First-principles data

N vacancy close to the GaN(1-100)/SiO2 interface, 1.8 Å from interface 2 on the GaN side, site with 4 Ga neighbors by HISS (remark: one site in one model; a metastable level in HSE06; the defect moves or rebonds away from this site; its rebonding leaves an atom further out short of a bond; not converged with the cell's size; a charge may be bound only by the small cell; the same calculation in HSE06 missed its lab check) => transition level above valence band of GaN (+3/+2) 2.20 eV
Ga vacancy decorated with 3 H atoms near the Al2O3/GaN(0001) interface, depth 0.8 Å in the GaN, Ga-polar (0001) face against Al2O3, interface 1 by HSE06 (remark: one site in one model; a metastable level; the defect moves or rebonds away from this site; includes a wider rearrangement of the stack; an unsure charge correction; its depth differs with its charge; this method missed its lab check) => transition level above valence band of GaN (+5/+4) 0.63 eV